First-principles data

MgCd2O3 in Cmc21, (100) surface, 5.3 Å film / r2SCAN+D3(BJ) / calculated band gap: 1.6 eV
triclinic SrCaIrAuIn4 in P1, No. 1 / DFT (LDA) / calculated band gap: 0.0 eV